Task: estimate the r2SCAN result for a Zn atom (bonded to 5 O; to 4 O without the defect; 2.54 Å from the defect) at interstitial H (charge +1; as a hydroxyl; nearest metals Zn at 2.3 Å, Zn at 2.3 Å, Zn at 2.5 Å, In at 2.6 Å and Ga at 2.9 Å) in InGaZnO4 in the amorphous phase (remark: not checked against measurements; a learned potential made the glass; without the cell's charged background, about 0.2 eV higher per unit of positive charge; with the core hole its sign may differ).
Answer: ΔEB(Zn 1s, initial state) with respect to the pristine-film Zn average -0.24 eV and initial-state contribution to the Zn 1s binding energy shift, referenced to the same atom with no defect present 0.14 eV